Simulation summary

[r2SCAN] SnCuSbS4(011) [Imma, orthorhombic], outermost layer half a layer of Sn, subsurface Cu: tensile surface stress averaged over directions = 0.3 N/m